First-principles data

Calculations on the (101) facet of CrB-type CoZr with r²SCAN yield a surface energy of 1.94 J/m2.
Calculations on the (100) surface of FeSn3 (Cmce) with r²SCAN yield a surface energy of 0.40 J/m2.
Calculations on the (111) facet of AlNbPt (Cmcm, #63) with r²SCAN yield a surface energy of 2.21 J/m2.
Calculations on the (121) facet of γ-Br₃CsSn with r²SCAN+rVV10 (remark: perhaps lowered by a distortion) yield a surface energy of 0.18 J/m2.
With r²SCAN, we obtain for the (21̄1̄1) facet of C₈Nb₃Sc₆ (P3̄1m, #162) a surface energy of 1.48 J/m2.
With r²SCAN, we obtain for the (100) surface of HfMo2O6 (P21/c) a surface energy of 2.29 J/m2.
With r²SCAN, we obtain for the (101) facet of As₂Hf₂PdRu (I4̄2d, #122) (remark: may be polar) a surface energy of 1.79 J/m2.
Calculations on the (0001) surface of Al7Cr3Te14 (P-3) with r²SCAN+rVV10 yield a surface energy of 0.12 J/m2.